We ran r2SCAN on rhombohedral BiSc2LiO6 (R3) and found that its calculated lowest direct bandgap is 2.811 eV.
We ran r2SCAN on orthorhombic CuAg2F4 (Cmce) (remark: doubtful) and found that its b lattice parameter is 7.717 Å and its unit-cell parameter c is 6.064 Å.